DFT results

## CdI2-type rhodium ditelluride
r2SCAN results
width of the hyperbolic range of photon energy: 0.00 eV
chroma C*: 1
lightness L*: 80
redness a*: -1
yellowness b*: 0.0
least plasma energy over polarisations: 4.39 eV

## Hg3Te2Se in Imm2
r2SCAN+rVV10 results
width of the hyperbolic range of photon energy: 0.00 eV
chroma C*: 7
lightness L*: 68
redness a*: 1
yellowness b*: 7
share of sunlight that a flat surface absorbs: 65 %

## STa₆ in P-1
r2SCAN results
width of the hyperbolic range of photon energy: 0.00 eV
chroma C*: 2
lightness L*: 80
redness a*: 0.00
yellowness b*: 2
least plasma energy over polarisations: 1.69 eV

## Bi₂Ca in Cmcm
r2SCAN+rVV10 results
width of the hyperbolic range of photon energy: 0.47 eV
chroma C*: 5
lightness L*: 80
redness a*: 5
yellowness b*: 1
least plasma energy over polarisations: 1.81 eV